Simulation summary

2H-WS2 (P63/mmc) doped on the S site to Se/(Se + S) = 6.25% (2.3×10²¹ cm⁻³), layered bulk, periodic dopants (q = 0), undoped r2SCAN+rVV10 cell, w/o SOC; r²SCAN on r²SCAN+rVV10 geometries (remark: not checked against measurements); conduction band velocity renormalization v/v_undoped at the nominal Fermi level for one electron per dopant (corrected for Brillouin-zone folding) 1.04; unfolded CB spectral weight at EF assuming 1 e⁻ per dopant 99 %; fraction of conduction-band weight on selenium at the level one electron per dopant would fill to 2.8 %; contribution of the replaced host atom to the conduction band before doping, at the Fermi level for one electron per dopant 2.6 %
otherwise H-terminated Ge(001)-(2×1), reaction PHC(CH3)3* → PH2* + CH2C(CH3)2(g) (β-hydride elimination; the group's β H atom goes to the P atom that bore the alkyl) at the two atoms of one dimer (Ge-PHC(CH3)3 and Ge-H), cell cross-section 2.56 nm² parallel to the surface; r²SCAN+rVV10; difference in zero-point energy between the separated products and the reactant state (products minus reactant) -0.18 eV
hydroxylated monoclinic HfO2(-111) slab carrying 2.3 bridging and 2.3 terminal OH groups per square nanometer, band of the Hf-O stretch of O bonded to two Hf and Ru (mixed with the antisymmetric Hf-O stretch of O bonded to three Hf and Ru; Ru-O stretch of O bonded to two Hf and Ru; the higher in wavenumber of 2 such; one mode per cell) at the reacting site after the step O-H* + RuCp2 → O-Ru(C5H5)* + CpH, cell covering 1.3 square nanometres; DFT-PBEsol (remark: not checked against measurements; the product may have lower forms; less sure, as it couples to atoms that were held; rough, from few k-points); in-plane IR intensity per cell (x + y) 200 km/mol
aqueous cleavage of the Si-H bond of SiH(NH2)2-H (a cluster model of hydrogen-rich nitride or polysilazane) by F⁻, microsolvated by 3 extra waters, 1 mol/L etchant, associative route; LC-ωPBE-D3(BJ)/SMD//B3LYP-D4 (remark: this method missed its lab check); INT3 free energy at 25 °C referenced to infinitely separated reactants (after bond scission, with a new group on the reaction center) 37.1 kJ/mol; Gibbs energy ΔG of the fourth TS (silicon–nitrogen bond cleavage and hydrogen transfer) relative to the separate reactants at 25 °C 45.2 kJ/mol; Gibbs energy ΔG of the post-reactive complex relative to the reactants at infinite separation (25 °C) -39.3 kJ/mol
N at the O site near the GaN(0001) interface with Al2SiO5 on top, 0.8 Å inside the amorphous Al2SiO5 from interface 1, where it meets the Ga face (0001) of GaN, site with bonds to 2 Al and 1 Ga; hybrid DFT (HSE06) (remark: one site in one model; a metastable level; not converged with the cell's size; this method missed its lab check); (+1/0) charge transition level above the a-Al2SiO5 VBM 1.58 eV; E_CBM(a-Al2SiO5) − ε(+1/0) 4.14 eV
cleavage of the Si–N bond of the silicon nitride cluster model SiF3-NHSiH3 by HF in aqueous solution, 1 extra explicit H2O, 1 M etchant, associative mechanism; r²SCAN-D4/SMD//B3LYP-D4 (remark: this method missed its lab check; rough, as its top isn't a saddle; ωB97M-V's Si-N barriers are far below those from measured etch rates); free energy of activation ΔG_act (25 °C, max. rise from reactants or any prior minimum) 48.6 kJ/mol; log₁₀(k_TST/s⁻¹) per bond (25 °C, [etchant] = 1 M) 4.3
bixbyite In2O3 in Ia-3, Te_O center, charge +1, spin 1/2, about C1 symmetry, nucleus: In with 6 O at 2.12 to 2.25 Å, 4.24 Å from the atom with the most spin; hybrid DFT (HSE06) (remark: this charge is never the stable one; the isotropic part lacks core polarization); principal ¹¹⁵In hyperfine coupling constant of smallest magnitude 79.0 MHz; A(¹¹⁵In) principal value (second largest in magnitude) 79.6 MHz; principal ¹¹⁵In hyperfine coupling constant of largest magnitude 97.4 MHz
low-cristobalite SiO2(101) carrying 4.9 single (Q³) SiOH groups per 100 Å², reaction O-H* + La(iPrCp)3 → O-La(iPrCp)2* + iPrCpH (first ligand exchange), calculated in a cell of 1.63 square nanometers; r²SCAN+rVV10 (remark: crowded by its periodic images); outward dipole moment of the cell at the transition state relative to the unreacted surface 0.54 e Å
Co1 Si2 in Fm-3m, single additional C atom, on a Co site, having kicked out the Co atom; DFT (r2SCAN) (remark: not checked against measurements; probably only metastable against splitting into two defects); relative formation energy of C (most stable site = 0) under extreme Co-rich conditions, at which a native defect forms at no energy cost 0.34 eV; relative formation energy of C (most stable site = 0) under extreme Si-rich conditions, at which a native defect forms at no energy cost 1.28 eV; formation energy relative to the most stable C site, at the midpoint of the chemical potential range 0.81 eV
bare Pt(111) substrate, ordered monolayer of the alcohol C10H5F17O (R-OH → RO* + ½ H2, R = 1H,1H,2H,2H-perfluorodecyl), coverage 2.5 molecules nm⁻², 1 per surface cell; optB88-vdW on rev-vdW-DF2 geometries (remark: not checked against measurements); SAM formation energy per molecule vs the unfunctionalized surface and gas-phase precursor (negative if exothermic) -0.71 eV
gaseous Ti(vinyl)(NMe2)3, name: tris(dimethylamido)(vinyl)titanium; G0W0@ωB97X-D3(BJ)//ωB97X-D3(BJ) (remark: not checked against measurements); EB of occupied level 13 (numbered from the HOMO, degenerate levels grouped) 15.9 eV; EB of occupied level 14 (numbered from the HOMO, degenerate levels grouped) 17.7 eV; EB of occupied level 15 (numbered from the HOMO, degenerate levels grouped) 19.7 eV; EB of occupied level 16 (numbered from the HOMO, degenerate levels grouped) 22.8 eV; EB of occupied level 17 (numbered from the HOMO, degenerate levels grouped) 27.0 eV
CCO on CHC-precovered Rh(211) (3.7 CHC/nm²), 1.07 nm² of surface per periodic cell; r²SCAN+rVV10//rev-vdW-DF2 (remark: the same calculation in rev-vdW-DF2 missed its lab check on clean surfaces; the slab's lower magnetic state isn't used); formation energy (gas-phase references: CH4, H2O, H2) 3.21 eV; E_ads − E_ads(clean surface), positive if weaker 0.49 eV
cubic GaAs, Fe_i center, most favourable atomic arrangement for each defect charge; DD-r²SCAN; relaxation volume ΔV_rel of the +1 charge state, Fermi energy at the valence band edge 8.9 Å^3; relaxation volume in charge state +1 with the Fermi level at the conduction band minimum 27.1 Å^3; formation energy shift per percent of tensile biaxial (001) strain, q = +1, at EF = EV -48 meV/%; strain sensitivity of the defect formation energy under [110] uniaxial tensile stress, signed minimum over orientations (q = +1, Fermi level at VBM) -28 meV/%; max ∂E_form/∂ε for [110] uniaxial stress, tension positive, maximum taken over orientations, charge state q = +1, εF = VBM -19 meV/%
amorphous In-Ga-Zn-O (In:Ga:Zn = 2:1:2), H atom (neighbours Ga at 1.59 Å (which has 3 O), Zn at 1.76 Å (3 O); nearest O at 2.61 and 2.67 Å) at an O vacancy with one H 3.3 Å away (charge 0; as H on metal; the missing O was bonded to 1 In, 1 Ga and 1 Zn; the metals nearest to the vacant site are In at 1.7 Å, Zn at 2.1 Å, In at 2.2 Å, Ga at 3.4 Å and In at 3.5 Å); LAK on r²SCAN geometries (remark: not checked against measurements; a learned potential made the glass; this form is never the stable one in HSE06); ¹H isotropic hyperfine coupling constant 1.1 MHz; weakest principal hyperfine coupling to the hydrogen-1 nucleus 0.0 MHz; principal hyperfine parameter Aii of ¹H (second largest in magnitude) 0.2 MHz; principal ¹H hyperfine coupling constant of greatest magnitude 3.2 MHz
gaseous GaBr, name: gallium monobromide; binary-encounter-Bethe (BEB) theory on G0W0 levels//ωB97X-D3(BJ) (remark: not checked against measurements); ionization rate constant Kiz for Maxwellian electrons at Te = 2 eV 4.2e-16 m³/s; ionization rate constant Kiz for Maxwellian electrons at Te = 3 eV 3e-15 m³/s; ionization rate constant Kiz for Maxwellian electrons at Te = 5 eV 1.7e-14 m³/s; ionization rate constant Kiz for Maxwellian electrons at Te = 10 eV 7.1e-14 m³/s
beta-Si3N4, Na_i center, [defect] = 1×10²⁰ cm⁻³, q = +1, ignoring scattering from mobile carriers; PBEsol (partly with r²SCAN force constants) + T-matrix and Boltzmann transport (remark: the same calculation in r2SCAN missed its lab check on dopants that give free carriers; the defect's scattering is probably a little low; this method makes the pure crystal's conductivity far too high; rough, as an atom is too loosely held to be harmonic); mean phonon-defect scattering rate at 2 THz (force-constant perturbation only) 1.3 ns⁻¹; mean phonon-defect scattering rate at 3 THz (force-constant perturbation only) 15 ns⁻¹; mean phonon-defect scattering rate at 4 THz (force-constant perturbation only) 110 ns⁻¹; mean phonon-defect scattering rate at 6 THz (force-constant perturbation only) 23 ns⁻¹; mean phonon-defect scattering rate at 8 THz (force-constant perturbation only) 44 ns⁻¹; mean phonon-defect scattering rate at 12 THz (force-constant perturbation only) 34 ns⁻¹